First-principles data

ZrCoZn (P6̄2m, hexagonal), (101̄0) surface plane, 17.6 Å thin film by DFT-HSE06 -> work function 3.60 eV
Zr₂N₂O (I4/mmm, tetragonal) by DFT-HSE06 -> calculated band gap 2.72 eV
Pd₂Si (P4/nmm, tetragonal) by TM -> calculated band gap 0.00 eV [experimental value: Pd2Si (P-62m): band gap = 0 eV (a metal, no gap)]
Li₃Ca₂Sc₃ (Amm2, orthorhombic) by DFT-r2SCAN -> volume 26.4 Å³ per atom